Calculated properties

Q: What does r2SCAN+U give for AlCr₆O₂₄Rh₃ (space group #146)?
A: The average volume per atom is 14.3 Å³/atom.

Task: estimate the strained cells' levels (r2SCAN, without spin-orbit coupling) result for Se5S (space group C2) (temperature: 600, bands: hse06, carriers: holes, doping: 19).
Answer: DP constant for holes 1.9 eV

Q: What does DFT (r2SCAN) give for PdAlSi (space group F-43m)?
A: The principal plasma energy ratio ħω_p,mid/ħω_p,max is 1, the flat-surface absorptance averaged over the solar spectrum is 33 %, the visible light transmittance of a film 10 nm thick is 67 %, the negative of the ratio of the real to the imaginary part of the permittivity at 800 nm is 5.59, the reflectivity R(λ = 800 nm) is 92 % and the difference in %R between polarizations (λ = 800 nm) is 0 points.

Q: What does r2SCAN, of the electrons alone, at long wavelengths give for O₂₀SbV₇ (space group #1)?
A: The refractive index anisotropy (Δn) is 0.323 and the optical refractive index is 2.383.